Calculated properties

Co2HfSi (Fm-3m) was studied in r²SCAN, where its site magnetic moment (max.) equals 1.18 μ_B, its magnetization equals 0.45 T, its abs(P(E_F)) equals 100 % and its energy by which FM order is favored over the best competing order equals 146 meV per magnetic atom.